Within r2SCAN, Ca$_2$CuIrN (No. 123) is found to have a modulus of the iridium nuclear quadrupole coupling e²Qq/h of 1070 MHz and a frequency of the uppermost Ir NQR line of 535 MHz.
AgBr$_5$U (No. 15) was studied in r2SCAN+rVV10 shifted to the HSE06 gap, where its photon energy at which the direct absorption coefficient reaches 10 μm⁻¹ equals 4.08 eV.
Within r2SCAN + spin-orbit coupling, Al$_2$FeTi (No. 123) is found to have a magnetocrystalline anisotropy constant of -0.38 MJ/m³ and a magnetocrystalline anisotropy energy of -0.14 meV per magnetic atom.
BaFeSi$_3$ (No. 107) was studied in r2SCAN + spin-orbit coupling, where its magnetocrystalline anisotropy constant equals 0.13 MJ/m³, its magnetocrystalline anisotropy energy equals 0.078 meV per magnetic atom, its μ₀H_a equals 1.4 T, its dimensionless magnetic hardness (κ) equals 1.73 and its upper limit of the energy product equals 11 kJ/m³.
AuNb$_6$Pd (No. 200) was studied in r2SCAN, where its yellowness (b*) equals 0.00.
Within r2SCAN + spin-orbit coupling, MnPd$_3$Pt$_4$ (No. 12) is found to have a local orbital moment on Mn with [0.53 −0.08 1] as the spin quantisation axis of 0.028 μ_B and a local orbital moment on Mn with [0.03 1 −0.20] as the spin quantisation axis of 0.039 μ_B.
Fd-3m C(110) on Pnma MoO3(100) was studied in r2SCAN+rVV10, where its work of separation per unit area equals 0.38 J m-2 and its interface dipole Δ equals -1.09 eV.
Within r2SCAN+rVV10 and r2SCAN, Bi$_2$O$_9$SrTa$_2$ (No. 36) is found to have a conduction-band polaron mass of 2.7 mₑ.
Within r2SCAN, 197Au Mössbauer spectroscopy of AuBaGaMg$_2$ (No. 107) is found to have a quadrupole splitting (QS) at the Au site of -1.57 mm/s, a zz component of the Au electric-field-gradient tensor in its principal axis system of -14.8 ×10²¹ V/m² and an EFG asymmetry (Au) of 0.00.
skutterudite CoSb$_3$ (at 600 K) was studied in r2SCAN, where its median MFP of heat-carrying phonons equals 97 nm, its median group speed of heat-conducting phonon modes equals 2.5 km/s and its median relaxation time τ of the heat carriers equals 32 ps.
A Ti interstitial in CaO$_5$Ti$_2$ (No. 55) (in the growth that favours it most) was studied in r2SCAN with HSE06 band edges (remark: further charges may be stable), where its formation energy for E$_F$ in the middle of the band gap equals -3.01 eV.
Fe on Sn's site in Be2SnGeAs4 (I-4) was studied in HSE06 (remark: further charges may be stable), where its (−2/−1) defect level above the top of the valence band equals 0.82 eV and its (−2/−1) defect level below the bottom of the conduction band equals 0.49 eV.
Within HSE06, CrCs$_2$Pu$_2$Se$_6$ (No. 12) is found to have a calculated electronic band gap of 0.81 eV.
Within r2SCAN, Al$_2$AuCuS$_4$ (No. 121) is found to have a modulus of the gold nuclear quadrupole coupling e²Qq/h of 88.0 MHz and a frequency of the uppermost Au NQR line of 44.0 MHz.
Within r2SCAN + spin-orbit coupling, MnPd5Zn2 (I4/mmm) is found to have an orbital moment of Mn for c-axis magnetisation of 0.014 μ_B and an orbital moment μ$_L$ of Mn for spins parallel to the a axis of 0.014 μ_B.
rhombohedral Ga$_2$O$_3$ (10$\bar{1}$1) on hexagonal BeO (10$\bar{1}$0) was studied in r2SCAN+rVV10 with HSE06 band edges, where its VBM of the film relative to the substrate equals -0.52 eV and its CBM of the film relative to the substrate equals -5.48 eV.